Computed values

YIr2GaSi (P4/nmm) / r2SCAN / shear modulus μ 54.2 GPa / elastic modulus (E) 148 GPa / Poisson coefficient 0.36 / crystallographic density D_x 11.1 g/cm3 / bulk modulus of elasticity 178 GPa / universal anisotropy 0.47
IrAl4Ge (I41/amd) / r2SCAN / first-neighbor distance r(Ir–Al) 2.50 Å / first-neighbor distance r(Al–Ge) 2.66 Å
Ni2Sc3B2N3 (I4/mmm) / r2SCAN / mean net atomic charge of Ni from Bader analysis -0.18 e / mean net atomic charge of Sc from Bader analysis 1.84 e / mean net atomic charge of B from Bader analysis 0.50 e / mean net atomic charge of N from Bader analysis -2.05 e
Ni₆Ir₂Ge (P1̄, #2) / r2SCAN / enthalpy of formation -0.06 eV per atom
Sr₂Rh₄GaAs₃ (P4̄m2, #115) / r2SCAN / mean net atomic charge of Sr from Bader analysis 1.39 e / mean net atomic charge of Rh from Bader analysis -0.54 e / mean net atomic charge of Ga from Bader analysis 0.40 e / mean net atomic charge of As from Bader analysis -0.33 e
Sr₂La₂MgRu₃O₁₂ (P2₁/c, #14) / r2SCAN / electron occupation of the 5d subshell per lanthanum atom 1.2 / occupied La 5d band center relative to the Fermi level -3.95 eV / electron occupation of the 4f subshell per lanthanum atom 0.2 / occupied La 4f band center relative to the Fermi level -2.97 eV / electron occupation of the 4d subshell per ruthenium atom 5.9 / occupied Ru 4d band center relative to the Fermi level -4.05 eV
RhTeS2 (R-3m) / r2SCAN / volume-specific absorption cross-section σ_abs/V of a small sphere in H₂O (400–700 nm) 16 μm²/μm³ / volume-specific absorption cross-section σ_abs/V of a small sphere in H₂O (700–1350 nm) 6.4 μm²/μm³
PbAl₂O₅ (Cmcm, #63) / r2SCAN / first-neighbor distance r(Al–O) 1.83 Å / first-neighbor distance r(Pb–O) 2.06 Å